Computed values

r²SCAN-L predicts that Ba2AgAuO4 [C2/m] (remark: doubtful: the cell and its end members may not have kept one structure) has an energy relative to the composition-weighted average of BaAuO$_2$ and BaAgO$_2$ in their C2/m forms of 43.73 meV atom⁻¹.